Formula & Space group & Case & Method & Remark & Result & experiment \\
\hline
WTa₄ (100) & No. 87 & d_slab = 3.6 Å & GGA-PBEsol & - & electronic DOS in a window of about ±0.2 eV centered on the Fermi energy 1.263 states/eV per atom & - \\
Ag₂Pt₇ (0001) & No. 162 & d_slab = 6.9 Å & GGA-PBEsol & doubtful & electronic DOS in a window of about ±0.2 eV centered on the Fermi energy 1.403 states/eV per atom & - \\
ZnPt₄Fe & No. 123 & - & HSE03 & - & electronic DOS in a window of about ±0.2 eV centered on the Fermi energy 0.406 states/eV per atom; spin polarization near the Fermi level -28.54 %; max. atomic spin moment ms 3.575 Bohr magnetons & - \\
Al₂CuRu₃ (101̄0) & No. 164 & d_slab = 14.5 Å & BEEF-vdW & - & electronic DOS in a window of about ±0.2 eV centered on the Fermi energy 0.901 states/eV per atom & - \\
Rh₂BaSb (101̄0) & No. 166 & d_slab = 3.9 Å & r2SCAN+rVV10 & doubtful: the average over energy may be far from the value at the Fermi level itself, and can even change the other way & electronic DOS in a window of about ±0.2 eV centered on the Fermi energy 0.444 states/eV per atom & - \\
CaPt2Ga2 & P4/nmm & (100) surface, 8.2 Å film & HISS+SOC & - & electronic DOS in a window of about ±0.2 eV centered on the Fermi energy 0.363 states/eV per atom & - \\
Cd₂Th (112̄0) & No. 191 & d_slab = 10.0 Å & HSE06 & doubtful & electronic DOS in a window of about ±0.2 eV centered on the Fermi energy 0.701 states/eV per atom & - \\
LaFeSi2 & Cmcm & (100) surface, 4.1 Å film & HSE06 & - & electronic DOS in a window of about ±0.2 eV centered on the Fermi energy 0.521 states/eV per atom & - \\
MoNiB2 & - & (001) film, about 13 Å thick (on the ordered crystal's own axes), with Pt for the outermost Ni & rev-vdW-DF2 & - & electronic DOS in a window of about ±0.2 eV centered on the Fermi energy 0.390 states/eV per atom & - \\
Mo₂AsS₂ (010) & No. 11 & d_slab = 7.9 Å & r2SCAN+rVV10 & - & electronic DOS in a window of about ±0.2 eV centered on the Fermi energy 0.335 states/eV per atom & - \\
Fe₂Sc₃Mg (101) & No. 123 & d_slab = 11.9 Å & GGA-PBEsol & - & electronic DOS in a window of about ±0.2 eV centered on the Fermi energy 0.853 states/eV per atom; spin polarization near the Fermi level -29.02 %; max. atomic spin moment ms 2.348 Bohr magnetons & - \\
Ni3Sn-type Pt₃U & - & - & mBEEF & - & electronic DOS in a window of about ±0.2 eV centered on the Fermi energy 1.196 states/eV per atom; spin polarization near the Fermi level 70.03 %; max. atomic spin moment ms 1.606 Bohr magnetons & ordered moment = 0.02 μB (for U, neutron diffraction) \\
Cu₃Ca₂ (112̄0) & No. 164 & d_slab = 8.2 Å & GGA-PBEsol & - & electronic DOS in a window of about ±0.2 eV centered on the Fermi energy 0.569 states/eV per atom & - \\
V4Pd & Fmmm & (100) surface, 10.7 Å film & HSEsol & - & electronic DOS in a window of about ±0.2 eV centered on the Fermi energy 0.754 states/eV per atom & - \\
Cd₂EuSb₂ (101̄1) & No. 164 & d_slab = 10.7 Å & LDA & - & electronic DOS in a window of about ±0.2 eV centered on the Fermi energy 0.385 states/eV per atom; spin polarization near the Fermi level 91.96 %; max. atomic spin moment ms 6.790 Bohr magnetons & - \\
Rh₄WMg₃ (100) & No. 139 & d_slab = 8.7 Å & GGA-PBEsol & - & electronic DOS in a window of about ±0.2 eV centered on the Fermi energy 0.502 states/eV per atom & - \\
AlW₅Ta₆ (001) & No. 71 & d_slab = 13.6 Å & GGA-PBEsol & - & electronic DOS in a window of about ±0.2 eV centered on the Fermi energy 0.747 states/eV per atom & - \\
ScNi & - & (110) film, about 9 Å thick, with Pd for the outermost Ni & GGA-PBEsol & - & electronic DOS in a window of about ±0.2 eV centered on the Fermi energy 0.676 states/eV per atom & - \\
CaLaNiCu & Amm2 & (010) surface, 5.9 Å film & HSEsol & - & electronic DOS in a window of about ±0.2 eV centered on the Fermi energy 0.608 states/eV per atom & - \\
SnWS₄ & No. 59 & 2D slab, 1 layer thick & HISS & - & electronic DOS in a window of about ±0.2 eV centered on the Fermi energy 0.180 states/eV per atom & - \\
Ag₂YBa (110) & No. 123 & d_slab = 8.0 Å & r²SCAN & - & electronic DOS in a window of about ±0.2 eV centered on the Fermi energy 1.006 states/eV per atom & - \\
OsKOCl₄ & No. 12 & 2D slab, 1 layer thick & vdW-DF2 & doubtful & electronic DOS in a window of about ±0.2 eV centered on the Fermi energy 1.136 states/eV per atom; max. atomic spin moment ms 0.002 Bohr magnetons & - \\
AuNb₂C (112̄0) & No. 160 & d_slab = 6.2 Å & GGA-PBEsol & - & electronic DOS in a window of about ±0.2 eV centered on the Fermi energy 0.484 states/eV per atom & - \\
ordered Ba₀.₅Ca₀.₅AgZn (112̄0) & No. 164 & d_slab = 4.7 Å & HSE06 & doubtful & electronic DOS in a window of about ±0.2 eV centered on the Fermi energy 0.690 states/eV per atom & - \\